Calculated properties

Task: estimate the r2SCAN+rVV10 result for a (001) superlattice of rutile TiO2 and ZrO2 (2 and 1 cation planes in turn, stress-free, space group C2/c) (remark: not checked against measurements; the rutile cell can't hold a distortion that may lower it; its symmetry isn't settled).
Answer: mean bond length of Ti 1.962 Å, shortest bond of Ti 1.919 Å, effective coordination number of Ti 5.9, largest displacement of Ti from its ideal site 0.07 Å, mean bond length of Zr 2.086 Å and shortest bond of Zr 2.074 Å

Task: estimate the r2SCAN+rVV10 result for (La, Al) co-doped Ruddlesden-Popper Sr3Ti2O7 (2 La on Sr sites and 2 Al on Ti sites per 2 formula units) (lowest arrangement found, stress-free, space group Cmcm) (remark: not checked against measurements).
Answer: mean bond length of Ti 1.944 Å, shortest bond of Ti 1.923 Å, effective coordination number of Ti 6, largest displacement of Ti from its ideal site 0.05 Å and largest displacement of O from its ideal site 0.07 Å

Task: estimate the r2SCAN+rVV10 result for rutile TiO2 with 2 Dy for Ti and 1 O vacancy in 8 formula units (lowest arrangement found, stress-free, space group Imm2) (remark: not checked against measurements).
Answer: mean bond length of Ti 1.904 Å, shortest bond of Ti 1.763 Å, effective coordination number of Ti 4.9, largest displacement of Ti from its ideal site 0.45 Å, mean bond length of Dy 2.238 Å and shortest bond of Dy 2.200 Å

Q: What does r2SCAN+rVV10 give for rutile TiO2 with 2 Ga for Ti and 2 Sb for Ti in 8 formula units (lowest arrangement found, stress-free, space group Cmmm) (remark: not checked against measurements)?
A: The mean bond length of Ti is 1.953 Å, the shortest bond of Ti is 1.905 Å, the effective coordination number of Ti is 5.9, the largest displacement of Ti from its ideal site is 0.06 Å, the mean bond length of Ga is 1.980 Å and the shortest bond of Ga is 1.968 Å.

Task: estimate the r2SCAN+rVV10 result for rutile-type TiO2 with 2 substitutional Sc on the Ti sublattice and 1 vacancy on the O sublattice per 8-formula-unit cell (lowest-energy configuration found, (101) film coherently strained to MoO2, space group P1) (remark: not checked against measurements).
Answer: mean bond length of Ti 1.921 Å, shortest bond of Ti 1.752 Å, effective coordination number of Ti 5.1, largest displacement of Ti from its ideal site 0.44 Å, mean bond length of Sc 2.117 Å and shortest bond of Sc 2.065 Å

Q: What does r2SCAN+rVV10 give for rutile-type TiO2 with 2 substitutional Al on the Ti sublattice and 1 vacancy on the O sublattice per 8-formula-unit cell (SQS, no configurational averaging, zero stress, space group: Cm) (remark: not checked against measurements)?
A: The mean bond length of Ti is 1.921 Å, the shortest bond of Ti is 1.741 Å, the effective coordination number of Ti is 5.3, the largest displacement of Ti from its ideal site is 0.33 Å, the mean bond length of Al is 1.886 Å and the shortest bond of Al is 1.807 Å.

Task: estimate the r2SCAN+rVV10 result for Ga-doped anatase TiO2 with 1 Ga on the Ti sublattice and 1 H at interstitial sites per 16 f.u. (stress-free P1 structure, lowest-energy arrangement identified) (remark: not checked against measurements).
Answer: mean bond length of Ti 1.945 Å, shortest bond of Ti 1.810 Å, effective coordination number of Ti 5.9, largest displacement of Ti from its ideal site 0.14 Å, mean bond length of Ga 1.959 Å and shortest bond of Ga 1.901 Å

Q: What does r2SCAN+rVV10 give for Hf-doped anatase TiO2 (1 Hf replacing Ti per 16 f.u.) (SG P-4m2, σij = 0) (remark: not checked against measurements)?
A: The mean bond length of Ti is 1.947 Å, the shortest bond of Ti is 1.887 Å, the effective coordination number of Ti is 6, the largest displacement of Ti from its ideal site is 0.07 Å, the mean bond length of Hf is 2.040 Å and the shortest bond of Hf is 2.018 Å.

Task: estimate the r2SCAN+rVV10 result for C-doped anatase TiO2 (1 C replacing Ti per 8 f.u.) (stress-free P1 structure) (remark: not checked against measurements).
Answer: mean bond length of Ti 1.916 Å, shortest bond of Ti 1.757 Å, effective coordination number of Ti 5.2, largest displacement of Ti from its ideal site 0.20 Å, mean bond length of C 1.284 Å and shortest bond of C 1.254 Å

Q: What does r2SCAN+rVV10 give for anatase TiO2:Be (1 Be replacing Ti, 1 O vacancy, 8-formula-unit cell) (stress-free P1 structure, lowest-energy arrangement identified) (remark: not checked against measurements)?
A: The mean bond length of Ti is 1.916 Å, the effective coordination number of Ti is 5.3, the mean bond length of Be is 1.640 Å and the effective coordination number of Be is 3.9.

Task: estimate the r2SCAN+rVV10 result for a periodic stack of TiO2 and SiO2 (101) layers sharing one rutile lattice ((m, n) = (2, 1) cation layers, stress σ = 0, space group P21/c) (remark: not checked against measurements).
Answer: mean bond length of Ti 1.937 Å, shortest bond of Ti 1.843 Å, effective coordination number of Ti 5.8, largest displacement of Ti from its ideal site 0.18 Å, mean bond length of Si 1.800 Å and shortest bond of Si 1.736 Å

Q: What does r2SCAN+rVV10 give for (Al, F) co-doped anatase TiO2 (1 Al_Ti + 1 F_O in 16 f.u.) (configuration: lowest-energy found, stress: none, space group: Pm) (remark: not checked against measurements)?
A: The mean bond length of Ti is 1.941 Å, the shortest bond of Ti is 1.798 Å, the effective coordination number of Ti is 5.9, the largest displacement of Ti from its ideal site is 0.17 Å, the mean bond length of Al is 1.887 Å and the shortest bond of Al is 1.854 Å.

Q: What does r2SCAN+rVV10 give for rutile-type TiO2 with 1 substitutional Ba on the Ti sublattice and 1 vacancy on the O sublattice per 8-formula-unit cell (lowest in energy of the arrangements tried, relaxed to σij = 0, Cm space group) (remark: not checked against measurements; the rutile cell is partly reconstructed)?
A: The mean bond length of Ti is 1.901 Å, the shortest bond of Ti is 1.709 Å, the effective coordination number of Ti is 4.9, the largest displacement of Ti from its ideal site is 0.74 Å, the mean bond length of Ba is 2.607 Å and the shortest bond of Ba is 2.461 Å.

Task: estimate the r2SCAN+rVV10 result for anatase TiO2 with 5 Ge for Ti in 8 formula units (one quasi-random cell, stress-free, space group P2) (remark: not checked against measurements).
Answer: mean bond length of Ti 1.938 Å, effective coordination number of Ti 6, mean bond length of Ge 1.892 Å and effective coordination number of Ge 6

Task: estimate the r2SCAN+rVV10 result for Sn-doped anatase TiO2 (1 Sn replacing Ti per 8 f.u.) (film orientation: (001), biaxial strain: 0%, SG: P-42m) (remark: not checked against measurements).
Answer: mean bond length of Ti 1.949 Å, shortest bond of Ti 1.904 Å, effective coordination number of Ti 5.9, largest displacement of Ti from its ideal site 0.07 Å, mean bond length of Sn 2.032 Å and shortest bond of Sn 2.014 Å

Task: estimate the r2SCAN+rVV10 result for anatase TiO2:Al (2 Al replacing Ti, 1 O vacancy, 16-formula-unit cell) (single quasirandom supercell with P1 symmetry at zero stress) (remark: not checked against measurements).
Answer: mean bond length of Ti 1.932 Å, shortest bond of Ti 1.777 Å, effective coordination number of Ti 5.7, largest displacement of Ti from its ideal site 0.26 Å, mean bond length of Al 1.868 Å and shortest bond of Al 1.779 Å